bare Ru(0001) against amorphous Si3N4 having 4.3 NH2 and 4.3 NH sites per nm², initial uptake of bis(ethylcyclopentadienyl)ruthenium after the inhibitor 1-hexyne (100 Pa; a layer with a one-molecule gap in each cell wherever it stays), precursor pressure of 10 Pa | transition-state theory on optB88-vdW//r2SCAN+rVV10 (no better than guessing on published processes) (remark: r2SCAN+rVV10 missed its lab check on sticking probabilities; first steps on ideal surfaces, not a film's selectivity; one patch of a glass that a learned potential made; the slab has a lower form; this approach missed its lab check on selectivity; uptake on Ru(0001) is rough; uptake on Si3N4 is rough) | log10 of the uptake rate ratio of Ru(0001) to Si3N4 at 150 °C -6.8 | log10 of the uptake rate ratio of Ru(0001) to Si3N4 at 250 °C -5.6 | log10 of the uptake rate ratio of Ru(0001) to Si3N4 at 350 °C -4.7